Simulation summary

| Compound | Space group | Functional | Remark | Energy of mixing from K2Ag2ZrS4 and K2Au2ZrS4 in the C222 structure [meV/atom] |
|---|---|---|---|---|
| K2AgAuZrS4 | C222 | HSE06 | doubtful: it includes the strain energy of another functional's geometry | 0.494 |